DFT results

Q: What does r²SCAN give for an In atom (bonded to 5 O; 3.49 Å from the defect) at an O vacancy with one H 3.5 Å away (charge -1; as H on metal; the missing O was bonded to 1 In and 3 Zn; the metals nearest to the vacant site are Zn at 1.5 Å, Zn at 2.0 Å, Zn at 2.1 Å, In at 2.1 Å and In at 3.5 Å) in amorphous In-Zn oxide (In:Zn = 1:3) (remark: not checked against measurements; a learned potential made the glass; it may ionize in a larger cell; metals trap two of the electrons, and in HSE06 such forms are almost never as stable as charge +1; without the cell's charged background, about 0.2 eV higher per unit of positive charge; with the core hole its sign may differ)?
A: The initial-state In 1s core-level binding energy shift relative to the In average in the defect-free film is 0.01 eV and the initial-state ΔBE(In 1s) vs. the same atom without the defect is 0.13 eV.

Task: estimate the r2SCAN+rVV10 result for the reaction Ta-O-H* + LaCp3 → Ta-O-La(C5H5)2* + CpH (next cycle's ligand exchange; following O-H* + TaCl5 → O-TaCl4* + HCl and then O-TaCl4* + H2O → O-TaCl3(OH)* + HCl and then O-TaCl3(OH)* + H2O → O-TaCl2(OH)2* + HCl and then O-TaCl2(OH)2* + H2O → O-TaCl(OH)3* + HCl and then O-TaCl(OH)3* + H2O → O-Ta(OH)4* + HCl; the grafted Ta is bonded to one O and one OH of the surface) on α-cristobalite SiO2(101) with 4.9 single silanols per nm² (1.63 nm² cell).
Answer: newly formed La–O bond distance in the final state 2.37 angstrom

Task: estimate the r2SCAN on r2SCAN+rVV10 geometries result for an N atom (bonded to 2 C and Sn; one of 2 alike) of intact adsorbed Sn(NMe2)4 on clean (110) surface of tungsten (areal coverage of 0.88 per square nanometer) (remark: at best metastable, as a reacted form is lower).
Answer: ground-state QTAIM charge of N -1.29 e, net Bader charge of the core-ionized nitrogen atom, core-hole charge included -1.20 e and core-hole-induced increase in the adsorbate's Bader electron count (overestimates CT) 0.64

Q: What does PBEsol on HSE06 geometries give for the Sn<sub>Hf</sub>-O<sub>i</sub> associate in m-hafnium oxide (charge +1, spin 1/2, about C1 symmetry, nucleus: O with 1 O at 1.37 Å and 2 Hf at 2.16 to 2.55 Å, part of the defect and with the most spin) (remark: the sign means little, as η is near 1)?
A: The ¹⁷O quadrupole coupling constant is 12.4 MHz.

Q: What does optB88-vdW on rev-vdW-DF2 geometries give for an ordered monolayer of the phosphonic acid C11H25O3P (R-PO(OH)2 → RPO3H* + H*, R = undecyl, H* on a surface anion) on bare (10-10) surface of AlN (2-molecule cell, 4.32 molecules/nm²) (remark: this kind of calculation missed its lab check; such changes were mostly too negative; protons moved, so the layer isn't quite the equation's product; the molecules pull a cation off the surface, and may etch it)?
A: The WF shift vs. uncoated substrate (flat-band vacuum-level step) is -0.70 eV.

Q: What does r²SCAN give for the recoil ejection of Pt from the surface of bare Pt(100) (kick along the outward normal to the Pt atom, which has 8 Pt-Pt bonds to the surface and is outermost, 1.23 nm² cell at 0 K) (remark: this method missed its lab check on differences between elements' cohesive energies)?
A: The ΔE for removal of neutral Pt to infinity (all atoms frozen) is 6.57 eV.

Task: estimate the PBEsol at r2SCAN's lattice result for the S<sub>C</sub>-S<sub>C</sub> associate in cubic carbon [Fd-3m] (charge -2, Cs symmetry, atom: the defect's S, with 7 C and 1 S as neighbours).
Answer: highest local vibrational mode (LVM) frequency with only this atom allowed to move (96-site supercell, single-k-point sampling) 770 cm⁻¹

Task: estimate the optB86b-vdW on r2SCAN geometries result for Ti<sub>W</sub> in hexagonal tungsten carbide [P-6m2] (Δμ<sub>i</sub> ≤ 0 and vacancy E<sub>f</sub> ≥ 0 as the only bounds on the rich limits, no limits from other compounds) (remark: not checked against measurements; may not be converged with the cell's size).
Answer: heat of solution of bulk titanium at the W-rich limit 0.07 eV and heat of solution of bulk titanium at the C-rich limit -0.42 eV